Relaxed structures from a DFT study of interstitial Na at the threading mixed (a+c) dislocation in GaN (P63mc)

They can include metastable forms and reference structures, such as a clean host or a free molecule. Learned potentials proposed many of the starting structures, and made any amorphous part.

The defect in the dipole's cell (Ga336N336Na, charge +1), relaxed in r2SCAN:
673
Lattice="19.2073 -19.3712 2.4399 18.9034 19.3712 -3.2153 0 0 10.3674" pbc="T T T"
N 21.716 9.214 -1.771
N 16.975 11.981 -1.833
N 23.346 11.996 -1.788
N 15.516 14.831 -1.756
N 20.184 11.98 -1.741
N 18.754 14.763 -1.63
N 21.938 14.762 -1.622
Ga 28.039 7.458 -1.518
Ga 13.693 10.121 -1.506
Ga 15.303 7.266 -1.363
Ga 26.453 10.168 -1.376
N 20.642 17.536 -1.412
N 17.465 17.568 -1.408
Ga 15.37 12.927 -1.266
Ga 24.911 7.431 -1.208
Ga 16.91 10.1 -1.249
Ga 23.305 10.16 -1.177
Ga 24.947 12.918 -1.182
Ga 26.61 4.73 -1.139
Ga 18.553 7.34 -1.132
Ga 21.759 7.388 -1.085
Ga 20.126 10.127 -1.136
Ga 18.597 12.891 -1.1
Ga 21.79 12.906 -1.077
Ga 17.194 15.696 -0.96
Ga 20.331 4.609 -0.917
Ga 23.502 4.654 -0.947
Ga 20.386 15.673 -0.916
Ga 28.581 2.12 -0.805
Ga 25.442 1.928 -0.713
Ga 19.103 18.455 -0.689
Ga 35.361 0.988 -0.607
Ga 32.216 1.266 -0.601
Ga 19.133 1.82 -0.632
Ga 22.289 1.869 -0.648
Ga 30.26 -0.42 -0.463
Ga 24.196 -0.88 -0.355
Ga 27.332 -0.79 -0.376
N 32.567 4.781 -0.389
N 7.084 4.645 -0.272
Ga 12.848 0.536 -0.126
Ga 34.171 3.792 -0.117
N 10.357 4.575 -0.101
N 8.866 7.4 -0.051
Ga 9.884 0.841 0.036
Ga 6.738 0.914 0.047
Ga 3.579 0.923 0.063
N 10.531 10.214 0.127
Ga 29.409 -3.544 0.197
N 12.122 7.319 0.24
N 31.404 -4.44 0.291
Ga 16.784 -3.801 0.306
Ga 5.449 3.699 0.271
Ga 8.656 3.664 0.34
N 29.546 4.812 0.251
N 13.724 4.399 0.416
N 27.977 7.479 0.421
Ga 7.211 6.472 0.461
N 13.737 10.15 0.461
Ga 11.929 3.569 0.567
N 15.335 7.266 0.608
N 26.406 10.189 0.567
N 12.2 -4.771 0.719
Ga 31.18 4.1 0.693
Ga 10.427 6.409 0.655
N 24.888 7.425 0.738
N 16.927 10.111 0.715
N 15.396 12.951 0.699
Ga 15.395 -6.587 0.824
N 26.585 4.702 0.802
N 18.568 7.324 0.83
N 20.121 10.133 0.821
N 23.28 10.17 0.773
N 24.899 12.95 0.766
N 10.643 -7.434 0.876
Ga 31.279 -6.362 0.861
N 17.126 4.496 0.928
Ga 29.603 6.619 0.87
N 21.758 7.377 0.868
Ga 12.081 9.191 0.898
N 18.587 12.912 0.859
N 21.759 12.93 0.876
N 20.357 4.579 1.042
N 23.513 4.629 1.002
Ga 13.676 6.276 1.035
N 17.172 15.725 0.997
N 20.345 15.706 1.038
N 33.484 -1.666 1.059
N 28.644 2.027 1.142
Ga 28.019 9.282 1.052
Ga 13.74 11.999 1.139
N 7.554 -7.384 1.232
Ga 13.843 -4.061 1.178
N 25.477 1.891 1.242
Ga 15.297 9.145 1.216
Ga 12.276 -6.582 1.327
N 9.227 -4.664 1.264
Ga 33.157 -3.553 1.319
N 35.371 1.022 1.349
N 32.253 1.329 1.335
N 16.004 1.635 1.348
N 19.159 1.778 1.326
N 22.32 1.837 1.308
Ga 26.499 6.544 1.304
Ga 24.882 9.255 1.338
N 19.054 18.494 1.263
N 30.279 -0.489 1.443
Ga 28.183 3.854 1.393
Ga 16.96 6.385 1.413
Ga 18.524 9.187 1.419
Ga 16.963 11.961 1.384
Ga 23.35 11.993 1.446
Ga 10.693 -9.235 1.491
N 6.167 -4.605 1.499
Ga 20.193 6.445 1.55
Ga 23.37 6.485 1.513
Ga 21.724 9.224 1.46
Ga 20.176 11.97 1.486
Ga 15.528 14.778 1.455
N 11.201 -1.984 1.561
N 21.063 -0.964 1.642
N 24.216 -0.916 1.597
N 27.332 -0.818 1.566
Ga 15.596 3.506 1.583
Ga 18.741 14.738 1.592
Ga 21.923 14.746 1.608
N 8.062 -1.847 1.686
N 14.758 -1.367 1.698
N 17.892 -1.059 1.711
Ga 18.806 3.647 1.739
Ga 25.124 3.748 1.666
Ga 9.167 -6.501 1.776
Ga 10.832 -3.822 1.846
N 4.904 -1.83 1.769
Ga 35.159 -0.854 1.784
N 12.829 0.568 1.803
Ga 21.99 3.7 1.758
N 34.144 3.865 1.815
Ga 17.452 17.537 1.814
Ga 20.619 17.514 1.815
N 23.005 -3.709 1.915
N 26.186 -3.666 1.924
Ga 32.092 -0.576 1.91
N 19.858 -3.751 2.003
N 3.601 0.945 2.017
N 6.761 0.942 2.001
N 9.898 0.885 1.987
Ga 23.953 0.958 2.02
Ga 27.135 1.064 1.954
Ga 30.368 1.533 2.032
N 23.075 -14.721 2.129
Ga 7.773 -3.706 2.136
N 29.371 -3.485 2.081
Ga 17.661 0.827 2.095
Ga 20.794 0.91 2.062
Ga 33.865 2.014 2.132
N 19.905 -14.72 2.196
N 21.618 -6.489 2.173
N 24.812 -6.46 2.15
N 16.762 -3.884 2.242
Ga 14.65 0.574 2.246
N 5.474 3.723 2.229
N 21.632 -11.98 2.269
N 24.831 -11.965 2.255
N 23.269 -9.226 2.254
N 26.49 -9.194 2.321
N 28.062 -6.4 2.305
Ga 4.645 -3.689 2.264
Ga 25.846 -1.783 2.324
Ga 28.993 -1.623 2.302
N 8.688 3.701 2.302
N 16.787 -14.657 2.386
N 18.476 -11.969 2.429
N 20.092 -9.249 2.351
N 18.469 -6.541 2.36
Ga 19.54 -1.886 2.423
Ga 22.692 -1.838 2.354
Ga 12.877 -1.404 2.403
Ga 9.709 -1.002 2.387
N 7.236 6.492 2.421
Ga 19.625 -18.446 2.542
Ga 16.383 -2.039 2.524
Ga 3.361 -0.92 2.502
Ga 6.529 -0.928 2.458
N 11.963 3.598 2.526
N 31.057 3.749 2.506
N 16.935 -9.259 2.611
Ga 24.632 -4.582 2.63
N 10.464 6.43 2.621
Ga 21.483 -15.679 2.732
N 15.335 -11.938 2.744
Ga 21.471 -4.624 2.669
Ga 27.866 -4.484 2.715
Ga 11.565 1.698 2.719
Ga 8.389 1.819 2.732
Ga 2.057 1.851 2.745
Ga 5.22 1.854 2.72
Ga 18.345 -15.67 2.845
Ga 23.232 -7.371 2.83
N 15.337 -6.561 2.762
N 31.377 -6.328 2.812
Ga 18.377 -4.687 2.845
N 29.544 6.545 2.808
Ga 20.065 -12.916 2.942
Ga 23.226 -12.904 2.856
Ga 21.696 -10.152 2.933
Ga 24.874 -10.122 2.911
Ga 20.084 -7.411 2.939
Ga 26.438 -7.32 2.889
Ga 7.103 4.617 2.95
Ga 32.668 4.679 2.858
N 12.118 9.193 2.87
Ga 28.082 -10.111 3.048
N 13.787 -9.239 3.002
N 13.723 -3.777 2.995
N 13.734 6.291 3.013
N 27.971 9.248 2.992
Ga 18.551 -10.162 3.112
Ga 10.36 4.529 3.111
N 13.742 12.038 3.105
Ga 16.94 -12.882 3.175
N 12.204 -11.892 3.189
Ga 16.964 -7.441 3.225
Ga 29.664 -7.276 3.186
N 26.445 6.497 3.247
Ga 8.851 7.381 3.165
N 15.323 9.153 3.184
N 12.214 -6.525 3.266
Ga 15.312 -4.722 3.319
N 33.186 -3.544 3.274
N 28.09 3.756 3.332
N 24.854 9.237 3.284
Ga 10.488 10.192 3.337
Ga 15.412 -10.142 3.439
N 10.637 -9.204 3.432
N 16.984 6.37 3.377
Ga 12.079 7.286 3.449
N 18.535 9.186 3.38
N 21.717 9.215 3.412
N 16.976 11.98 3.352
N 20.184 11.98 3.443
N 23.346 11.996 3.395
N 15.522 14.82 3.423
N 15.535 3.517 3.522
Ga 29.691 4.755 3.494
N 20.182 6.424 3.506
N 23.336 6.453 3.463
Ga 13.83 -12.797 3.585
Ga 31.573 -4.545 3.576
N 25.06 3.695 3.611
Ga 13.755 4.406 3.649
N 18.755 14.761 3.552
N 21.938 14.762 3.561
Ga 13.839 -7.444 3.662
N 9.106 -6.46 3.718
N 35.118 -0.819 3.733
N 18.764 3.617 3.697
N 21.941 3.658 3.711
Ga 28.04 7.456 3.665
Ga 13.693 10.126 3.66
N 10.735 -3.737 3.781
N 32.081 -0.574 3.846
Ga 15.303 7.267 3.817
Ga 26.453 10.167 3.807
N 20.641 17.536 3.771
N 17.466 17.566 3.772
Ga 12.266 -10.102 3.86
N 27.069 1.009 3.912
Ga 16.909 10.099 3.933
Ga 15.368 12.921 3.914
Ga 12.35 -4.726 3.965
N 17.612 0.786 4.044
N 20.74 0.861 4.015
N 23.891 0.905 3.975
N 30.293 1.379 3.969
Ga 26.61 4.729 4.043
Ga 24.911 7.431 3.976
Ga 20.126 10.127 4.047
Ga 23.306 10.16 4.006
Ga 24.947 12.918 4.001
Ga 10.71 -7.413 4.121
N 7.705 -3.656 4.081
N 33.851 2.092 4.08
Ga 17.082 4.544 4.141
Ga 18.553 7.34 4.051
Ga 21.758 7.388 4.098
Ga 18.597 12.89 4.081
Ga 21.79 12.906 4.107
N 4.589 -3.649 4.214
N 14.611 0.546 4.178
Ga 23.5 4.655 4.235
Ga 17.194 15.694 4.212
N 22.638 -1.891 4.307
N 25.796 -1.838 4.279
N 28.936 -1.696 4.259
Ga 33.477 -1.717 4.268
N 12.821 -1.327 4.338
N 9.648 -0.949 4.346
Ga 20.33 4.61 4.267
Ga 20.386 15.672 4.266
N 19.487 -1.941 4.377
N 6.468 -0.88 4.413
Ga 28.579 2.108 4.377
N 19.64 -18.421 4.497
Ga 7.581 -7.383 4.474
Ga 9.258 -4.689 4.508
N 16.379 -2.118 4.473
N 3.306 -0.879 4.456
Ga 22.285 1.87 4.535
Ga 25.434 1.935 4.464
Ga 19.103 18.453 4.493
N 21.419 -4.668 4.619
N 24.602 -4.621 4.587
Ga 35.347 0.98 4.573
Ga 32.203 1.281 4.557
Ga 15.981 1.708 4.571
Ga 19.131 1.82 4.551
N 21.498 -15.658 4.685
Ga 6.163 -4.621 4.735
N 27.851 -4.556 4.669
Ga 30.295 -0.484 4.694
N 11.5 1.784 4.676
N 2.004 1.89 4.698
N 5.173 1.894 4.675
N 8.348 1.868 4.688
N 18.346 -15.643 4.794
N 23.235 -12.888 4.81
N 23.212 -7.388 4.784
N 18.299 -4.746 4.788
Ga 11.148 -2.073 4.795
Ga 24.184 -0.88 4.826
Ga 27.294 -0.763 4.779
N 32.567 4.784 4.794
N 20.057 -12.902 4.891
N 21.682 -10.151 4.884
N 24.883 -10.118 4.869
N 20.038 -7.433 4.886
N 26.447 -7.338 4.854
Ga 8.031 -1.881 4.913
Ga 14.728 -1.287 4.935
Ga 17.87 -0.998 4.934
Ga 21.036 -0.925 4.869
N 7.083 4.645 4.912
N 28.113 -10.107 5.015
Ga 4.877 -1.852 4.997
N 16.91 -12.863 5.116
N 18.515 -10.164 5.056
Ga 22.978 -3.676 5.144
Ga 12.848 0.535 5.058
Ga 34.171 3.793 5.065
N 10.356 4.573 5.082
N 8.865 7.399 5.132
N 16.895 -7.474 5.167
N 29.725 -7.279 5.157
Ga 19.843 -3.712 5.236
Ga 26.159 -3.624 5.156
Ga 9.883 0.841 5.22
Ga 3.577 0.922 5.246
Ga 6.737 0.914 5.231
Ga 18.109 -17.503 5.259
N 15.193 -4.815 5.256
Ga 29.325 -3.449 5.29
N 10.53 10.206 5.311
Ga 19.958 -14.753 5.431
Ga 23.111 -14.748 5.359
N 15.355 -10.164 5.38
Ga 21.614 -6.462 5.405
Ga 24.79 -6.428 5.376
N 29.546 4.816 5.433
N 12.12 7.31 5.423
N 13.759 -12.85 5.525
Ga 21.662 -11.989 5.503
Ga 24.84 -11.973 5.481
Ga 23.273 -9.214 5.484
Ga 26.472 -9.185 5.543
Ga 28.014 -6.36 5.529
N 31.371 -4.405 5.464
Ga 16.783 -3.801 5.49
Ga 5.448 3.699 5.455
Ga 8.655 3.663 5.524
Ga 16.861 -14.705 5.626
Ga 20.117 -9.239 5.588
N 13.763 -7.48 5.601
Ga 18.489 -6.512 5.601
N 13.724 4.395 5.599
Ga 7.21 6.471 5.645
N 27.977 7.481 5.605
N 13.752 10.101 5.634
Ga 18.527 -11.986 5.668
N 12.203 -10.135 5.799
Ga 11.928 3.567 5.75
Ga 10.425 6.405 5.838
N 15.34 7.252 5.79
N 26.406 10.19 5.751
Ga 16.982 -9.269 5.852
N 12.2 -4.771 5.903
Ga 31.181 4.107 5.877
N 24.887 7.426 5.921
N 16.928 10.105 5.899
N 15.399 12.942 5.891
N 24.899 12.951 5.949
Ga 15.399 -11.974 5.986
Ga 15.395 -6.588 6.007
Ga 31.297 -6.316 5.982
N 26.582 4.706 5.984
N 18.568 7.322 6.014
N 20.121 10.132 6.004
N 23.28 10.171 5.956
N 18.591 12.912 6.042
N 10.643 -7.435 6.06
N 17.127 4.492 6.111
Ga 29.603 6.622 6.054
N 21.757 7.378 6.052
Ga 12.079 9.177 6.08
N 21.76 12.93 6.06
Ga 13.843 -9.268 6.246
N 33.476 -1.681 6.238
N 20.355 4.58 6.226
N 23.507 4.635 6.185
Ga 13.676 6.27 6.218
Ga 28.019 9.283 6.236
N 17.196 15.73 6.175
N 20.352 15.707 6.221
N 28.633 2.033 6.326
Ga 13.782 11.904 6.322
Ga 12.272 -11.929 6.432
N 7.554 -7.384 6.416
N 9.227 -4.664 6.448
Ga 13.843 -4.061 6.362
Ga 33.145 -3.59 6.446
N 25.455 1.911 6.421
Ga 15.309 9.12 6.402
N 19.063 18.496 6.447
Ga 12.276 -6.582 6.51
N 35.363 1.018 6.533
N 32.249 1.38 6.502
N 16.003 1.634 6.531
N 19.156 1.777 6.509
N 22.312 1.84 6.491
Ga 26.498 6.548 6.487
Ga 24.882 9.256 6.522
N 30.289 -0.5 6.628
Ga 28.184 3.864 6.571
Ga 16.963 6.378 6.597
Ga 18.528 9.184 6.603
Ga 21.725 9.224 6.643
Ga 16.974 11.954 6.571
Ga 23.351 11.993 6.63
Ga 15.583 14.784 6.646
Ga 10.694 -9.236 6.674
N 6.167 -4.605 6.683
N 11.2 -1.984 6.745
N 27.237 -0.748 6.72
Ga 20.193 6.445 6.734
Ga 23.368 6.488 6.697
Ga 20.179 11.969 6.67
N 21.053 -0.963 6.825
N 24.19 -0.909 6.779
Ga 15.595 3.504 6.767
Ga 18.756 14.736 6.778
Ga 21.928 14.746 6.792
N 8.061 -1.847 6.87
N 14.755 -1.368 6.881
N 17.887 -1.059 6.895
Ga 18.805 3.646 6.923
Ga 21.987 3.702 6.942
Ga 25.117 3.76 6.851
Ga 9.167 -6.502 6.959
Ga 10.832 -3.822 7.029
N 4.903 -1.83 6.952
Ga 35.156 -0.864 6.954
Ga 32.144 -0.483 7.034
N 12.828 0.568 6.987
N 34.146 3.874 6.999
Ga 17.468 17.539 7.002
Ga 20.625 17.515 6.999
N 22.989 -3.708 7.099
N 26.146 -3.654 7.111
N 29.187 -3.361 7.138
Ga 27.102 1.112 7.146
N 18.053 -17.458 7.212
N 19.852 -3.751 7.187
N 3.601 0.945 7.201
N 6.761 0.942 7.185
N 9.898 0.885 7.171
Ga 20.789 0.911 7.246
Ga 23.942 0.964 7.203
Ga 30.356 1.54 7.207
N 23.074 -14.722 7.313
N 24.81 -6.459 7.334
Ga 7.774 -3.706 7.319
Ga 17.659 0.826 7.279
Ga 33.873 2.027 7.319
N 19.904 -14.72 7.38
N 24.832 -11.964 7.439
N 23.269 -9.226 7.438
N 21.616 -6.49 7.357
N 16.759 -3.885 7.426
Ga 4.645 -3.689 7.447
Ga 28.835 -1.525 7.415
Ga 14.649 0.573 7.43
N 5.473 3.723 7.412
N 21.632 -11.98 7.453
N 20.092 -9.249 7.535
N 26.492 -9.19 7.505
N 18.468 -6.542 7.544
N 28.068 -6.379 7.496
Ga 22.678 -1.837 7.539
Ga 25.807 -1.775 7.509
N 8.688 3.702 7.486
N 16.786 -14.656 7.569
N 18.476 -11.969 7.612
Ga 19.534 -1.886 7.607
Ga 12.876 -1.405 7.587
Ga 9.709 -1.002 7.571
Ga 6.529 -0.928 7.641
N 7.235 6.492 7.605
Ga 19.62 -18.448 7.725
Ga 16.381 -2.039 7.708
Ga 3.361 -0.92 7.685
N 11.962 3.598 7.709
N 31.053 3.757 7.688
N 16.935 -9.259 7.794
Ga 24.615 -4.581 7.814
N 10.464 6.43 7.805
Ga 21.482 -15.68 7.915
N 15.335 -11.937 7.928
N 15.337 -6.561 7.946
Ga 21.464 -4.625 7.853
Ga 27.856 -4.45 7.889
Ga 11.564 1.698 7.903
Ga 8.388 1.819 7.916
Ga 2.056 1.851 7.928
Ga 5.22 1.854 7.904
Ga 18.342 -15.672 8.028
Ga 23.226 -12.904 8.039
Ga 23.231 -7.372 8.013
N 31.419 -6.424 7.963
Ga 18.374 -4.687 8.029
Ga 32.666 4.683 8.043
N 29.543 6.548 7.991
Ga 20.065 -12.916 8.126
Ga 21.696 -10.152 8.117
Ga 24.875 -10.12 8.094
Ga 20.083 -7.412 8.123
Ga 26.441 -7.313 8.069
Ga 7.103 4.617 8.134
N 12.119 9.192 8.053
Ga 28.08 -10.114 8.232
N 13.787 -9.239 8.186
N 13.722 -3.777 8.179
Na 31.007 -2.561 8.213
N 13.735 6.291 8.196
N 27.97 9.25 8.176
Ga 18.551 -10.162 8.296
Ga 10.36 4.529 8.295
Ga 8.85 7.38 8.349
N 13.737 12.035 8.291
Ga 16.941 -12.881 8.358
N 12.204 -11.89 8.373
Ga 16.964 -7.442 8.409
Ga 29.669 -7.285 8.361
N 12.214 -6.525 8.45
N 33.201 -3.586 8.434
N 26.445 6.498 8.43
N 15.322 9.152 8.372
Ga 15.311 -4.723 8.503
N 28.09 3.759 8.512
N 24.854 9.237 8.467
Ga 10.487 10.186 8.521
Ga 15.412 -10.142 8.623
N 10.637 -9.203 8.615
N 16.984 6.369 8.562
N 23.337 6.453 8.647
Ga 12.079 7.285 8.634
N 18.535 9.187 8.564
N 15.535 3.516 8.706
Ga 29.691 4.759 8.679
N 20.183 6.423 8.69
Ga 13.831 -12.796 8.769
Ga 13.838 -7.444 8.846
N 25.063 3.693 8.797
Ga 13.756 4.406 8.834
N 9.106 -6.46 8.902
Ga 31.906 -4.884 8.919
N 35.141 -0.813 8.909
N 18.765 3.617 8.881
N 21.942 3.658 8.895
Ga 12.266 -10.101 9.044
N 10.735 -3.737 8.964
N 32.081 -0.592 9.001
Ga 12.349 -4.726 9.149
N 27.084 1.002 9.107
N 17.614 0.786 9.229
N 20.744 0.861 9.2
N 23.897 0.906 9.16
N 30.308 1.401 9.15
Ga 10.71 -7.413 9.305
N 7.706 -3.655 9.265
N 33.853 2.085 9.266
Ga 17.083 4.544 9.326
N 4.592 -3.648 9.397
N 28.986 -1.703 9.415
N 14.612 0.546 9.362
N 22.648 -1.889 9.494
N 25.816 -1.833 9.467
Ga 33.522 -1.664 9.488
N 12.822 -1.327 9.522
N 9.649 -0.948 9.53
N 19.491 -1.941 9.561
N 3.309 -0.878 9.639
N 6.469 -0.88 9.597
N 19.639 -18.422 9.68
Ga 7.581 -7.382 9.658
Ga 9.258 -4.689 9.692
N 16.381 -2.117 9.657
N 21.424 -4.666 9.804
N 24.614 -4.619 9.774
Ga 15.982 1.708 9.755
N 21.498 -15.659 9.869
Ga 6.164 -4.621 9.919
N 27.893 -4.544 9.872
N 11.501 1.785 9.861
N 2.007 1.891 9.881
N 5.175 1.895 9.858
N 8.349 1.869 9.872
N 18.345 -15.644 9.977
N 23.235 -12.888 9.994
N 23.213 -7.387 9.968
N 26.447 -7.338 10.034
N 18.301 -4.745 9.973
Ga 11.149 -2.073 9.979
N 20.057 -12.902 10.075
N 21.682 -10.151 10.068
N 24.883 -10.118 10.052
N 20.039 -7.432 10.07
Ga 8.032 -1.881 10.097
Ga 14.729 -1.287 10.12
Ga 17.872 -0.998 10.118
Ga 21.041 -0.925 10.054
N 18.516 -10.163 10.24
N 28.112 -10.109 10.198
Ga 4.88 -1.851 10.181
N 16.91 -12.86 10.299
N 29.727 -7.284 10.335
Ga 22.986 -3.675 10.328
Ga 26.177 -3.624 10.336
Ga 18.107 -17.505 10.439
N 16.896 -7.474 10.351
N 15.194 -4.815 10.44
Ga 19.846 -3.712 10.42
Ga 23.11 -14.748 10.542
Ga 19.958 -14.753 10.614
N 15.355 -10.163 10.564
Ga 21.616 -6.462 10.589
Ga 24.791 -6.428 10.56
N 13.759 -12.847 10.708
Ga 21.662 -11.989 10.686
Ga 24.84 -11.973 10.665
Ga 23.273 -9.213 10.668
Ga 26.472 -9.187 10.726
Ga 28.014 -6.373 10.709
Ga 16.863 -14.701 10.811
Ga 20.118 -9.238 10.772
N 13.763 -7.48 10.785
Ga 18.49 -6.512 10.785
Ga 18.528 -11.984 10.852
N 12.203 -10.134 10.983
Ga 16.982 -9.268 11.036
Ga 15.399 -11.973 11.17
Ga 13.844 -9.268 11.43
Ga 12.272 -11.927 11.616
N 18.06 -17.455 12.392
